Calculations on monoclinic Fe$_3$InO$_6$ [Pc] with r2SCAN meta-GGA yield a maximum local magnetic moment of 3.76 μ_B, a volume magnetization μ$_{0M}$ of 0.00 T and a magnetic energy difference ΔE = E$_{other}$ − E$_{FM}$ (lowest-energy other order) of -303 meV per magnetic atom.

Calculations on RbKBa5MgFe4W2O19 [P63mc] with r2SCAN meta-GGA yield a maximum local magnetic moment of 3.74 μ_B and a magnetic energy difference ΔE = E$_{other}$ − E$_{FM}$ (lowest-energy other order) of -402 meV per magnetic atom.

With r2SCAN+U, we obtain for orthorhombic Ni$_3$IrO$_5$ [Pca2$_1$] a maximum local magnetic moment of 1.66 μ_B, a volume magnetization μ$_{0M}$ of 0.00 T, an abs((N_↑ − N_↓)/(N_↑ + N_↓)) at E$_F$ of 0.00 % and a magnetic energy difference ΔE = E$_{other}$ − E$_{FM}$ (lowest-energy other order) of -86 meV per magnetic atom.

Calculations on orthorhombic MnSe$_2$ [Pnnm] with r2SCAN+rVV10 yield a maximum local magnetic moment of 4.27 μ_B, a volume magnetization μ$_{0M}$ of 0.00 T and a magnetic energy difference ΔE = E$_{other}$ − E$_{FM}$ (lowest-energy other order) of -46 meV per magnetic atom. In experiments on MnSe2 (P-3m1), the saturation moment per atom is 1.3 μB (monolayer, film, approximate, MBE-grown on GaSe-seeded GaAs). In experiments on MnSe2 (pyrite, Pa-3), the ordered moment is 5 μB (for Mn).

With r2SCAN meta-GGA, we obtain for tetragonal Mn$_4$Hg [I4/m] a maximum local magnetic moment of 3.90 μ_B, a volume magnetization μ$_{0M}$ of 0.00 T, an abs((N_↑ − N_↓)/(N_↑ + N_↓)) at E$_F$ of 0.00 % and a magnetic energy difference ΔE = E$_{other}$ − E$_{FM}$ (lowest-energy other order) of -162 meV per magnetic atom.

With r2SCAN meta-GGA, we obtain for monoclinic NaV$_4$S$_8$ [Cm] a maximum local magnetic moment of 1.33 μ_B, a volume magnetization μ$_{0M}$ of 0.22 T, an abs((N_↑ − N_↓)/(N_↑ + N_↓)) at E$_F$ of 100 % and a magnetic energy difference ΔE = E$_{other}$ − E$_{FM}$ (lowest-energy other order) of 15 meV per magnetic atom.

Calculations on monoclinic CuFeO(AsO$_4$) [C2/c] with HSE06 hybrid DFT yield a maximum local magnetic moment of 4.05 μ_B, a volume magnetization μ$_{0M}$ of 0.00 T and a magnetic energy difference ΔE = E$_{other}$ − E$_{FM}$ (lowest-energy other order) of -40 meV per magnetic atom.

With r2SCAN+U+rVV10, we obtain for orthorhombic CoTa$_2$O$_7$ [Pnma] a maximum local magnetic moment of 2.89 μ_B, a volume magnetization μ$_{0M}$ of 0.00 T and a magnetic energy difference ΔE = E$_{other}$ − E$_{FM}$ (lowest-energy other order) of -314 meV per magnetic atom.